Computed values

RuSb$_2$Te [P2$_1$/c] | r2SCAN+rVV10 | ΔE$_f$: -0.31 eV atom⁻¹
Sr2Mg7P [P-3] | r²SCAN | ΔE$_f$: -0.29 eV atom⁻¹
MgRu2Si2 [I4/mmm] | r²SCAN | ΔE$_f$: -0.54 eV atom⁻¹
V-Zn-Ga compound V$_2$ZnGa$_4$ [P4/mbm] | r2SCAN+rVV10 | ΔE$_f$: -0.26 eV atom⁻¹
Tl3Te4Br [P4/mmm] | r2SCAN+rVV10 | ΔE$_f$: -0.34 eV atom⁻¹
neodymium rhenium osmium boride (Nd$_2$ReOs$_3$B$_4$) [C2] | r²SCAN | ΔE$_f$: -0.43 eV atom⁻¹
vulcanite CuTe [Pmmn] | r2SCAN+rVV10 | ΔE$_f$: -0.07 eV atom⁻¹; vs experiment: formation enthalpy -6 kcal/mol (298 K)
TiNb$_2$ON$_4$ [Cmc2$_1$] | r²SCAN | ΔE$_f$: -1.57 eV atom⁻¹
Ca$_2$LaHF$_6$ [I4/mmm] | r²SCAN | ΔE$_f$: -3.79 eV atom⁻¹
platinum zirconium nitride (PtZr$_2$N$_2$) [I4/mmm] | r²SCAN | ΔE$_f$: -1.55 eV atom⁻¹
NaTaKr$_2$F$_6$ [Fm$\bar{3}$m] | r2SCAN+rVV10 | ΔE$_f$: -2.76 eV atom⁻¹
Hg$_3$CdAs$_2$I$_2$ [Pmc2$_1$] | r2SCAN+rVV10 | ΔE$_f$: -0.24 eV atom⁻¹